According to r²SCAN+U, a (201)-oriented surface of WO3 (tungsten(VI) oxide) (P212121) (on: cation) has an Ead of H2O on a metal(loid) cation of -1.31 eV, an Ead of NH3 on a metal(loid) cation of -1.71 eV and a relative energy of adsorption ΔEad(H2O) − ΔEad(NH3) at a surface metal or metalloid ion of 0.39 eV. At the r2SCAN level, Cs4MgI6 (R-3c) shows a shear modulus G of 6 GPa and an elastic modulus (E) of 15 GPa. According to r2SCAN, Zn7Mg6TlTe7Se7 (R3) has a theoretical band-gap energy (incl. SOC) of 0.23 eV. At the r2SCAN level, SnRuCo2Sc12Si2 (Immm) shows an E_f of -0.5 eV per atom. At the r2SCAN level, TlTa2Ti (P4/nmm) shows an E_f of 0.1 eV per atom. According to the study of a defect in HSE06 (with r²SCAN's lattice and size correction), interstitial H in Na2HgSiO4 (Pc) has a HSE06 formation energy of H_i⁺ at the VBM (H2 gas reference) of -1.79 eV. According to r2SCAN, the (121) surface of Y4NiTe3 (P2/c) has an Ead (intact NH3, r2SCAN) of -1.10 eV. According to r2SCAN, NbRuNa2O6 (I212121) has an E_f of -2.0 eV per atom. At the r2SCAN level, CuLiRbPO4 (P32) shows a magnetic moment of 0.0 Bohr magnetons per atom. According to r2SCAN, Mg3Lu2O6 (Fddd) has a shear modulus G of 82 GPa and an elastic modulus (E) of 203 GPa. At the r²SCAN+rVV10 level, Al3SbP2 (P-4m2) shows a mean atomic volume of 23 Å³ per atom. At the r2SCAN level, BaZn3(NH2)3F5 (P1) shows a volumetric mass density of 3.36 g/cm3, an energy relative to competing phases of 90 meV/atom and a cohesive energy of the solid of 3.67 eV per atom. At the r²SCAN+U+rVV10 level, ilmenite-type TiSnO3 (R-3) shows a mean atomic volume of 15 Å³ per atom. At the r2SCAN level, WZn2CaN4 (Pbca) shows a volumetric mass density of 6.29 g/cm3, an energy relative to competing phases of 36 meV/atom and a cohesive energy of the solid of 4.69 eV per atom. According to r2SCAN, a (001)-oriented Pd3NiSi4 surface (P21/m) (non-spin-polarized) has an E_surf of 1.6 J/m². At the r2SCAN level, Ga6La (Cmcm) shows a bulk modulus of 68 GPa.